GGA-PBEsol gives a (110)-oriented surface of VCo2Ga [Fm-3m] (film 8.0 angstroms in thickness) a surface energy of 2.24 J/m2.
HSE predicts that a niobium-on-tungsten substitution (NbW) in WCrFe [Imma] (1 in every 12 substituted) has a substitution energy of -0.39 eV.